Simulation summary

the reaction CH3OH* → CH3O* + H* on Mo(321) precovered with 1.8 acac per nm², 1.67 nm² cell, acac: acetylacetonate
functional: optB88-vdW//rev-vdW-DF2
remark: the same calculation in rev-vdW-DF2 missed its lab check on clean surfaces' barriers; the layer has a lower arrangement that the search missed; any barrier to entering the layer is left out
transition-state level on the energy profile, with the gas-phase reactant as zero: -0.59 eV

reaction Ru(acac)3* → Ru(CH3C(O)CHC(CH2)O)(acac)2* + H* on Ru(0001) precovered with 5.0 CH3 per nm², 1.59 nm² cell, acac: acetylacetonate
functional: optB88-vdW//rev-vdW-DF2
remark: the same calculation in rev-vdW-DF2 missed its lab check on clean surfaces' barriers; any barrier to entering the layer is left out
transition-state level on the energy profile, with the gas-phase reactant as zero: -1.34 eV

the reaction Rh(acac)(CO)2* → Rh(CH3C(O)CHC(CH2)O)(CO)2* + H* on Rh(111) precovered with 11.4 Al per nm², 1.57 nm² cell, acac: acetylacetonate
functional: optB88-vdW//rev-vdW-DF2
remark: the same calculation in rev-vdW-DF2 missed its lab check on clean surfaces' barriers; the layer has a lower arrangement that the search missed; the surface itself rearranges; the search may have missed a lower arrangement of the layer; further bonds break past the saddle
transition-state level on the energy profile, with the gas-phase reactant as zero: -3.06 eV